First-principles data

According to r2SCAN+rVV10, a shorted capacitor of tetragonal (P4mm) KNbO3 (001) between SrO-ended SrMoO3(001) electrodes (17 cation planes thick, ending in NbO2, cubic perovskite SrMoO3 strained to fit the film, started as one domain) (remark: not checked against measurements) has a lower principal misfit strain in the electrode fitted to the film (+ tensile, − compressive) of -0.3 % and a maximum in-plane principal strain applied to the electrode to match the film (positive for tension) of -0.3 %.
At the r2SCAN+rVV10 level, a capacitor at V = 0 (film: wurtzite Al0.75Y0.25N (0001), both electrodes: TaC (111) with C termination) (idealized single-domain stack with sharp interfaces, film of 8 cation planes with minority cations ordered in zigzag chains, its in-plane lattice imposed on TaC (NaCl prototype)) (remark: not checked against measurements) shows a lower principal misfit strain in the electrode fitted to the film (+ tensile, − compressive) of 2.1 % and a maximum in-plane principal strain applied to the electrode to match the film (positive for tension) of 6.2 %.